Computed values

compound & space group & system & method & remark & E_form [eV] \\
\hline
Hg₅ZnTe₆ (mercury zinc telluride) & P3m1 & neutral Hg vacancy (site 5 of 5), 48-atom host supercell, chemical potentials taken from the elemental phases & HSE06 & doubtful: it includes the strain energy of another functional's geometry & 2.13 \\